{"formula": "PbSi5C4Ge2", "sg": "P3m1, no. 156", "xc": "r2SCAN meta-GGA", "ΔH_f [eV atom⁻¹]": 0.4}
{"formula": "Zn2HgBeTe4", "sg": "I-4, no. 82", "xc": "DFT (PBEsol)", "effective mass of electrons [mₑ]": 0.09}
{"formula": "SnSr3Li4GeN6", "sg": "Cm, no. 8", "xc": "LAK", "remark": "doubtful", "directionally averaged hole effective mass (harmonic mean) [mₑ]": 1.467}
{"formula": "ordered Sn0.5Ge0.5", "sg": "P3m1, no. 156", "case": "at 3 GPa", "xc": "r2SCAN meta-GGA", "lowest optical-branch frequency at the BZ center (negative for an imaginary mode) [cm-1]": 34.36}